Simulation summary

gas-phase reaction Ag(dmamp) → Ag + dmamp, dmamp: 1-dimethylamino-2-methyl-2-propoxo by a collision-limit estimate on r2SCAN-D4//PBE0-D3(BJ) (remark: not checked against measurements) → common logarithm of an upper bound on the high-pressure-limit rate constant in s⁻¹ at 200 °C -3.4, common logarithm of an upper bound on the high-pressure-limit rate constant in s⁻¹ at 300 °C 0.2, common logarithm of an upper bound on the high-pressure-limit rate constant in s⁻¹ at 400 °C 2.7
the gas-phase reaction SnH3(NEtMe) → SnH3 + NEtMe by a collision-limit estimate on ωB97M-V//PBE0-D3(BJ) (remark: not checked against measurements) → common logarithm of an upper bound on the high-pressure-limit rate constant in s⁻¹ at 200 °C -8.5, common logarithm of an upper bound on the high-pressure-limit rate constant in s⁻¹ at 300 °C -3.8, common logarithm of an upper bound on the high-pressure-limit rate constant in s⁻¹ at 400 °C -0.5
gas-phase reaction [BH2I]2 → 2 BH2I by a collision-limit estimate on ωB97M-V//PBE0-D3(BJ) (remark: not checked against measurements) → common logarithm of an upper bound on the high-pressure-limit rate constant in s⁻¹ at 200 °C 6.9, common logarithm of an upper bound on the high-pressure-limit rate constant in s⁻¹ at 300 °C 8.9, common logarithm of an upper bound on the high-pressure-limit rate constant in s⁻¹ at 400 °C 10.3
the gas-phase reaction HfCl3(NH2) → HfCl2(NH2) + Cl by a collision-limit estimate on CCSD(T)//PBE0-D3(BJ) (remark: not checked against measurements) → common logarithm of an upper bound on the high-pressure-limit rate constant in s⁻¹ at 200 °C -39.3, common logarithm of an upper bound on the high-pressure-limit rate constant in s⁻¹ at 300 °C -29.6, common logarithm of an upper bound on the high-pressure-limit rate constant in s⁻¹ at 400 °C -22.8
gas-phase reaction In(tfac)3 → In(tfac)2 + tfac, tfac: trifluoroacetylacetonato by a collision-limit estimate on PBE0-D3(BJ) (remark: not checked against measurements) → common logarithm of an upper bound on the high-pressure-limit rate constant in s⁻¹ at 200 °C -19.0, common logarithm of an upper bound on the high-pressure-limit rate constant in s⁻¹ at 300 °C -12.0, common logarithm of an upper bound on the high-pressure-limit rate constant in s⁻¹ at 400 °C -7.0
gas-phase reaction BiH2(nPr) → BiH2 + nPr by a collision-limit estimate on CCSD(T)//PBE0-D3(BJ) (remark: not checked against measurements) → common logarithm of an upper bound on the high-pressure-limit rate constant in s⁻¹ at 200 °C -2.8, common logarithm of an upper bound on the high-pressure-limit rate constant in s⁻¹ at 300 °C 0.9, common logarithm of an upper bound on the high-pressure-limit rate constant in s⁻¹ at 400 °C 3.6
gas-phase reaction PbEt4 → PbEt3 + Et by a collision-limit estimate on ωB97M-V//PBE0-D3(BJ) (remark: not checked against measurements) → common logarithm of an upper bound on the high-pressure-limit rate constant in s⁻¹ at 200 °C -4.6, common logarithm of an upper bound on the high-pressure-limit rate constant in s⁻¹ at 300 °C -0.3, common logarithm of an upper bound on the high-pressure-limit rate constant in s⁻¹ at 400 °C 2.6
the gas-phase reaction TaCpCl4 → TaCpCl3 + Cl by a collision-limit estimate on PBE0-D3(BJ) (remark: not checked against measurements) → common logarithm of an upper bound on the high-pressure-limit rate constant in s⁻¹ at 200 °C -17.2, common logarithm of an upper bound on the high-pressure-limit rate constant in s⁻¹ at 300 °C -11.0, common logarithm of an upper bound on the high-pressure-limit rate constant in s⁻¹ at 400 °C -6.7
gas-phase reaction VF3 → VF2 + F by a collision-limit estimate on r2SCAN-D4//PBE0-D3(BJ) (remark: not checked against measurements) → common logarithm of an upper bound on the high-pressure-limit rate constant in s⁻¹ at 200 °C -41.3, common logarithm of an upper bound on the high-pressure-limit rate constant in s⁻¹ at 300 °C -31.3, common logarithm of an upper bound on the high-pressure-limit rate constant in s⁻¹ at 400 °C -24.3
gas-phase reaction Zr(NH2)(OMe)3 → Zr(OMe)3 + NH2 by a collision-limit estimate on ωB97M(2)//PBE0-D3(BJ) (remark: not checked against measurements) → common logarithm of an upper bound on the high-pressure-limit rate constant in s⁻¹ at 200 °C -26.3, common logarithm of an upper bound on the high-pressure-limit rate constant in s⁻¹ at 300 °C -18.5, common logarithm of an upper bound on the high-pressure-limit rate constant in s⁻¹ at 400 °C -13.0
gas-phase reaction Te(iBu)2 → Te(iBu) + iBu by a collision-limit estimate on r2SCAN-D4//PBE0-D3(BJ) (remark: not checked against measurements) → common logarithm of an upper bound on the high-pressure-limit rate constant in s⁻¹ at 200 °C -1.5, common logarithm of an upper bound on the high-pressure-limit rate constant in s⁻¹ at 300 °C 2.3, common logarithm of an upper bound on the high-pressure-limit rate constant in s⁻¹ at 400 °C 5.0
gas-phase reaction GeF4(py) → GeF4 + pyridine, py: pyridine by a collision-limit estimate on CCSD(T)//PBE0-D3(BJ) (remark: not checked against measurements) → common logarithm of an upper bound on the high-pressure-limit rate constant in s⁻¹ at 200 °C 9.4, common logarithm of an upper bound on the high-pressure-limit rate constant in s⁻¹ at 300 °C 10.8, common logarithm of an upper bound on the high-pressure-limit rate constant in s⁻¹ at 400 °C 11.8
gas-phase reaction AuMe3(SMe2) → AuMe3 + Me2S by a collision-limit estimate on ωB97M(2)//PBE0-D3(BJ) (remark: not checked against measurements) → common logarithm of an upper bound on the high-pressure-limit rate constant in s⁻¹ at 200 °C 5.0, common logarithm of an upper bound on the high-pressure-limit rate constant in s⁻¹ at 300 °C 7.4, common logarithm of an upper bound on the high-pressure-limit rate constant in s⁻¹ at 400 °C 9.0
the gas-phase reaction SnCl3(OtBu) → SnCl2(OtBu) + Cl by a collision-limit estimate on ωB97M(2)//PBE0-D3(BJ) (remark: not checked against measurements) → common logarithm of an upper bound on the high-pressure-limit rate constant in s⁻¹ at 200 °C -22.2, common logarithm of an upper bound on the high-pressure-limit rate constant in s⁻¹ at 300 °C -15.3, common logarithm of an upper bound on the high-pressure-limit rate constant in s⁻¹ at 400 °C -10.5
the gas-phase reaction ZnMe2(PMe3) → ZnMe2 + PMe3 by a collision-limit estimate on CCSD(T)//PBE0-D3(BJ) (remark: not checked against measurements; at the collision or kT/h limit) → common logarithm of an upper bound on the high-pressure-limit rate constant in s⁻¹ at 200 °C 13.0
gas-phase reaction RhCp(CO)(SMe2) → RhCp(CO) + Me2S by a collision-limit estimate on CCSD(T)//PBE0-D3(BJ) (remark: not checked against measurements; a ground state's spin is unsure) → common logarithm of an upper bound on the high-pressure-limit rate constant in s⁻¹ at 200 °C -0.6, common logarithm of an upper bound on the high-pressure-limit rate constant in s⁻¹ at 300 °C 2.8, common logarithm of an upper bound on the high-pressure-limit rate constant in s⁻¹ at 400 °C 5.3
the gas-phase reaction Sc(nPr)3 → Sc(nPr)2 + nPr by a collision-limit estimate on r2SCAN-D4//PBE0-D3(BJ) (remark: not checked against measurements) → common logarithm of an upper bound on the high-pressure-limit rate constant in s⁻¹ at 200 °C -9.6, common logarithm of an upper bound on the high-pressure-limit rate constant in s⁻¹ at 300 °C -4.4, common logarithm of an upper bound on the high-pressure-limit rate constant in s⁻¹ at 400 °C -0.7
gas-phase reaction Zn(acac)2(PMe3) → Zn(acac)2 + PMe3, acac: acetylacetonato by a collision-limit estimate on ωB97M-V//PBE0-D3(BJ) (remark: not checked against measurements; at the collision or kT/h limit) → common logarithm of an upper bound on the high-pressure-limit rate constant in s⁻¹ at 300 °C 13.1
gas-phase reaction TiCl3(NCO) → TiCl3 + NCO by a collision-limit estimate on CCSD(T)//PBE0-D3(BJ) (remark: not checked against measurements) → common logarithm of an upper bound on the high-pressure-limit rate constant in s⁻¹ at 200 °C -24.8, common logarithm of an upper bound on the high-pressure-limit rate constant in s⁻¹ at 300 °C -17.2, common logarithm of an upper bound on the high-pressure-limit rate constant in s⁻¹ at 400 °C -11.9
gas-phase reaction MnH(CO)5 → MnH(CO)4 + CO by a collision-limit estimate on r2SCAN-D4//PBE0-D3(BJ) (remark: not checked against measurements) → common logarithm of an upper bound on the high-pressure-limit rate constant in s⁻¹ at 200 °C -3.5, common logarithm of an upper bound on the high-pressure-limit rate constant in s⁻¹ at 300 °C 0.4, common logarithm of an upper bound on the high-pressure-limit rate constant in s⁻¹ at 400 °C 3.1
the gas-phase reaction Mg(tBu)Cl → MgCl + tBu by a collision-limit estimate on PBE0-D3(BJ) (remark: not checked against measurements) → common logarithm of an upper bound on the high-pressure-limit rate constant in s⁻¹ at 200 °C -1.0, common logarithm of an upper bound on the high-pressure-limit rate constant in s⁻¹ at 300 °C 2.5, common logarithm of an upper bound on the high-pressure-limit rate constant in s⁻¹ at 400 °C 4.9
gas-phase reaction [AlMe2(NMe2)]2 → 2 AlMe2(NMe2) by a collision-limit estimate on CCSD(T)//PBE0-D3(BJ) (remark: not checked against measurements) → common logarithm of an upper bound on the high-pressure-limit rate constant in s⁻¹ at 200 °C -4.5, common logarithm of an upper bound on the high-pressure-limit rate constant in s⁻¹ at 300 °C -0.3, common logarithm of an upper bound on the high-pressure-limit rate constant in s⁻¹ at 400 °C 2.7
gas-phase reaction Cu(acac)(PH3) → Cu(acac) + PH3, acac: acetylacetonato by a collision-limit estimate on ωB97M-V//PBE0-D3(BJ) (remark: not checked against measurements) → common logarithm of an upper bound on the high-pressure-limit rate constant in s⁻¹ at 200 °C 2.5, common logarithm of an upper bound on the high-pressure-limit rate constant in s⁻¹ at 300 °C 5.0, common logarithm of an upper bound on the high-pressure-limit rate constant in s⁻¹ at 400 °C 6.7
gas-phase reaction TiCl3(NEtMe) → TiCl3 + NEtMe by a collision-limit estimate on r2SCAN-D4//PBE0-D3(BJ) (remark: not checked against measurements) → common logarithm of an upper bound on the high-pressure-limit rate constant in s⁻¹ at 200 °C -14.6, common logarithm of an upper bound on the high-pressure-limit rate constant in s⁻¹ at 300 °C -8.7, common logarithm of an upper bound on the high-pressure-limit rate constant in s⁻¹ at 400 °C -4.6